Simulation summary

* PdF2-type MgF2, (001) facet, thickness t = 4.9 Å: DFT-r2SCAN VBM depth below vacuum 8.73 eV
* low cristobalite (SiO2), (001) facet, thickness t = 5.2 Å: PBE+D3 VBM depth below vacuum 7.56 eV [observed: SiO2 (amorphous): ionisation energy 9.4 eV]
* tetragonal CdTeMoO6 in P-421m, tetragonal, atomically thin sheet, 2-layer slab: r2SCAN+D3(BJ)-ATM VBM depth below vacuum 8.30 eV
* alpha-KHF2, (100) facet, thickness t = 10.9 Å: DFT-PBE VBM depth below vacuum 8.02 eV
* Ca2NCl in P-3m1, (11-20) surface, 5.4 Å film: DFT-PBEsol VBM depth below vacuum 2.09 eV
* CdI2-type PtO2, atomically thin sheet, 1L: DFT-PBEsol VBM depth below vacuum 7.19 eV
* ordered WTe0.25S1.75, atomically thin sheet: DFT-PBE (remark: doubtful) VBM depth below vacuum 5.52 eV
* trigonal ordered Ga0.5Al0.5As in P3m1, trigonal, (11-20) facet, thickness t = 8.0 Å: DFT-PBEsol VBM depth below vacuum 5.38 eV
* 1T-HfSe2 in P-3m1, trigonal, atomically thin sheet, 1L: HSE06@PBE VBM depth below vacuum 5.91 eV
* hexagonal ordered CaCl1.5Br0.5 in P-6m2, hexagonal, (11-20) facet, thickness t = 7.1 Å: PBE0@PBE VBM depth below vacuum 7.63 eV
* cubic CdSe in F-43m, cubic, (110) facet, thickness t = 6.6 Å: LAK VBM depth below vacuum 5.99 eV [observed: CdSe (phase not stated): ionisation energy 6.62 eV (single crystal, (110) face, 1x1 surface)]
* beta-NaFeO2-type ZnGeN2, (100) facet, thickness t = 5.5 Å: HSE06@PBE VBM depth below vacuum 6.64 eV